Calculated properties

When the (-111) surface of Bi14O24W [#1] is calculated with r2SCAN, the surface formation energy is 0.25 J/m2.
When the (011) surface of BaCdO2 [#62] is calculated with r2SCAN, the surface formation energy is 0.86 J/m2.
We ran r2SCAN+rVV10 on the (101) surface of Cd6S4Se4Sn [#111] and found that its surface formation energy is 0.63 J/m2.
We ran r2SCAN on the (110) surface of GaO4Ta [#109] and found that its surface formation energy is 1.20 J/m2.
We ran r2SCAN on the (10-1) surface of Nb4O24Sn7 [#10] and found that its surface formation energy is 1.48 J/m2.
When the (11-1) surface of ordered Hf0.5Ti0.5O2 [#13] is calculated with r2SCAN+U, the surface formation energy is 1.28 J/m2.
When the (41-50) surface of B3Ba3CaN6Na [#166] is calculated with r2SCAN (remark: may be polar), the surface formation energy is 0.91 J/m2.
When the (20-21) surface of Ga3Tb [#194] is calculated with r2SCAN, the surface formation energy is 1.07 J/m2.
When the (010) surface of Ga3Hg2La [#63] is calculated with r2SCAN, the surface formation energy is 0.52 J/m2.
When the (310) surface of Ta5Zn [#65] is calculated with r2SCAN, the surface formation energy is 2.60 J/m2.
We ran r2SCAN on the (001) surface of GdHf2N2O4Rb3 [#12] (remark: may be polar) and found that its surface formation energy is 1.56 J/m2.
We ran r2SCAN+rVV10 on the (10-10) surface of SnGe6 [R-3] and found that its surface formation energy is 1.13 J/m2.
When the (01-12) surface of Co16Ge12Nb15Si4Ti [#160] (spin-unpolarized) is calculated with r2SCAN, the surface formation energy is 2.67 J/m2.
When the (001) surface of BaZrSb [P4/nmm] is calculated with r2SCAN, the surface formation energy is 0.16 J/m2.
We ran r2SCAN+rVV10 on the (102) surface of InSe2Tl [#122] and found that its surface formation energy is 0.42 J/m2.
We ran r2SCAN on the (0001) surface of N2WZn [#194] (remark: may be polar) and found that its surface formation energy is 1.89 J/m2.
When the (101) surface of Br2ClLa [#11] is calculated with r2SCAN+rVV10, the surface formation energy is 0.27 J/m2.
When the (210) surface of ordered In0.5Al0.5As [#33] is calculated with r2SCAN, the surface formation energy is 0.63 J/m2.
When the (100) surface of B2 TcTi is calculated with r2SCAN, the surface formation energy is 2.77 J/m2.
When the (001) surface of Ca4O9V2 [#2] (alternative termination) is calculated with r2SCAN+U, the surface formation energy is 0.62 J/m2.
We ran r2SCAN on the (001) surface of Pt3W [#12] and found that its surface formation energy is 2.40 J/m2.
When the (100) surface of Ge3Ir5Li3Os3Sn5Ta8 [#25] is calculated with r2SCAN, the surface formation energy is 2.30 J/m2.
We ran r2SCAN on the (111) surface of Be8Ge15N32PbZn8 [#81] (remark: may be polar) and found that its surface formation energy is 2.35 J/m2.
We ran r2SCAN on the (11-3) surface of CoNiO2 [#12] and found that its surface formation energy is 1.52 J/m2.